| Formula | Symmetry | Functional | Remark | Formation energy per atom [eV atom⁻¹] |
|---|---|---|---|---|
| InGa4PSb4 | R3m | BLYP | doubtful: it includes the strain energy of another functional's geometry | -0.15 |
| ZrTa2WC4 | R3m | r2SCAN | - | -0.62 |
| RhAuCuZn | F-43m | r2SCAN | - | -0.21 |
| TiMnO4 | P2/c | HSE06 | not the ground state | -2.38 |
| Y3CoTe | P21/m | MACE-MPA-0 (machine-learned potential) | - | -0.65 |
| MoV$_3$N$_4$ | #187 | PET-OMAD-S (machine-learned potential) | - | -1.23 |
| CaPbO3 | Pnma | MACE-MPA-0 (machine-learned potential) | - | -1.90 |
| In$_3$P$_2$As | #5 | r2SCAN+D3(BJ) | - | -0.36 |